Simulation summary

| Compound | Case | Functional | Remark | Result |
|---|---|---|---|---|
| hydrogen-terminated germanium (111) with one Ge-H bond per top-layer atom | etch step (*Ge)SiI3 + H2O(g) → *GeH + SiI3(OH)(g) (H2O breaking the last Si-Ge back bond), A_cell = 1.25 nm² | rev-vdW-DF2//r2SCAN+rVV10 | r2SCAN+rVV10 missed its lab check on barriers | activation barrier (from the adsorbed state) 1.58 eV; transition-state energy (relative to the separated reactants) 1.37 eV; reverse barrier (from the adsorbed products) 1.88 eV; overall barrier (largest rise from any state to a later one, desorption included) 1.58 eV |
| 5-coordinated surface site of ScF3 (100) | ligand transfer F* + Al(C2H5)3 → C2H5* + AlF(C2H5)2, which hands C2H5 to a top Sc atom (originally bonded to 5 F), 1.62 nm² slab cell | ωB97M-V//r2SCAN+rVV10 | r2SCAN+rVV10 missed its lab check on barriers; no saddle was found; the product has a lower form | activation barrier (from the adsorbed state) 3.33 eV |
| β-Si3N4(0001) with 6.0 OH and 6.0 NH per nm² | etch step (*N)2(*NH)Si(OH) + HF(g) + H2O(g) → (*N)(*NH)SiF(OH) + *NH + H2O(g) (HF breaking the Si-N back bond (to *N), with H2O as the proton's relay), 1.50 nm² cell | RPBE//r2SCAN+rVV10 | r2SCAN+rVV10 missed its lab check on barriers; a higher saddle may lie on the way; the saddle covers only a later part of the step; the surface is metastable, as it has a lower form | activation barrier (from the adsorbed state) 1.47 eV; transition-state energy (relative to the separated reactants) 0.88 eV; overall barrier (largest rise from any state to a later one, desorption included) 1.47 eV |
| OH-terminated α-cristobalite SiO2(101) with 4.9 OH nm⁻² as single silanols | reaction O-H* + BEt3 → O-BEt2* + C2H6 (first ligand exchange), A_cell = 1.63 nm² | HSE06-D3(BJ)//r2SCAN+rVV10 with a ωB97M-V cluster correction | r2SCAN+rVV10 missed its lab check on barriers | activation barrier (from the adsorbed state) 1.09 eV; transition-state energy (relative to the separated reactants) 0.51 eV; reverse barrier (from the adsorbed products) 2.47 eV; overall barrier (largest rise from any state to a later one, desorption included) 1.09 eV |
| unpassivated In0.5Ga0.5As(110) surface | etch step *AsH + HCl(g) → Cl (on 1 In) + *AsH-H (HCl splitting its H-Cl bond; once the site has reacted with 1 HCl), A_cell = 1.46 nm² | HSE06-D3(BJ)//r2SCAN+rVV10 | not checked against measurements; a barrierless path may exist; the alloy is an ordered stand-in | activation barrier (from the adsorbed state) 0.95 eV; transition-state energy (relative to the separated reactants) 0.16 eV; reverse barrier 0.60 eV |
| otherwise H-covered AlN(0001) | reaction GaCl3(g) + NH2* → NH(GaCl2)* + HCl(g) (exchange with a surface group; the two bonds swap partners) at a surface Al atom, H on three top atoms in four, a neighbouring Al bears H, 1.00 nm² cell | rev-vdW-DF2//r2SCAN+rVV10 | not checked against measurements; a higher saddle may lie on the way; a lower path may exist; no saddle was found; the surface rearranged as it relaxed | activation barrier (from the start of the path) 2.94 eV |
| diamond(110) surface, elsewhere covered by H | reaction NH2* → NH* + H* (decomposition of an adsorbed fragment; the group's H moves to a surface C atom that is bonded to its site) at two bonded surface atoms (C-NH2 and bare C), A_cell = 1.07 nm² | r2SCAN+rVV10 | this method missed its lab check on barriers | activation barrier 1.72 eV; reverse barrier 1.72 eV |
| bare Si(111)-(2×2) with adatoms and rest atoms | etch step NF3(g) → F (on 1 Si) + NF2 (on 1 Si) (NF3 breaking its N-F bond), 1.54 nm² slab cell | RPBE//r2SCAN+rVV10 | not checked against measurements | activation barrier (from the adsorbed state) 0.27 eV; transition-state energy (relative to the separated reactants) 0.38 eV; reverse barrier 4.54 eV; overall barrier (largest rise from any state to a later one) 0.38 eV |
| AlSb (110) surface, otherwise clean | reaction AsH3(g) + CH3* → AsH2* + CH4(g) (exchange with a surface group; the molecule's H atom bonds to the surface group's C atom, and the rest of the molecule stays on the surface) at a surface Al atom, neighbouring Sb atom carrying H, lateral cell area 1.61 nm² | RPBE//r2SCAN+rVV10 | not checked against measurements | activation barrier (from the adsorbed state) 1.09 eV; transition-state energy (relative to the separated reactants) 0.82 eV; reverse barrier (from the adsorbed products) 1.41 eV |
| hydroxylated m-HfO2(-111) with 2.3 terminal and 2.3 bridging OH per nm² | reaction O-TiCl3* + H2O → O-TiCl2(OH)* + HCl (co-reactant's ligand exchange; following O-H* + TiCl4 → O-TiCl3* + HCl; the grafted Ti is bonded to two O of the surface), A_cell = 1.31 nm² | r2SCAN+rVV10 | this method missed its lab check on barriers; a higher saddle may lie on the way; the barrier may be largely the molecule's release from another site; the products lie above the transition state; the saddle covers only part of the step | activation barrier (from the adsorbed state) 1.39 eV; transition-state energy (relative to the separated reactants) -0.13 eV |
| non-crystalline La2Hf2O7 | reaction La-O + H2O → La-OH + H-O of one molecule with one La-O bond, via the lowest-energy TS located among the bonds studied | r2SCAN on r2SCAN+rVV10 geometries | barely checked against measurements; a learned potential made the glass; probably about 0.2 eV too low, to judge by coupled cluster on molecules; the search is unsure in glasses with a metal; the attacked bond doesn't fully break | activation barrier (from the molecule's lowest state beside the bond) 0.08 eV |
| GaAs (110) surface, otherwise clean | reaction CH3* + H* → CH4(g) (recombinative desorption) at two top atoms that face each other across a trough (Ga-CH3 and As-H), in-plane supercell area 1.35 nm² | ωB97M-V//r2SCAN+rVV10 | r2SCAN+rVV10 missed its lab check on barriers | activation barrier 1.44 eV; reverse barrier (from the adsorbed products) 2.22 eV |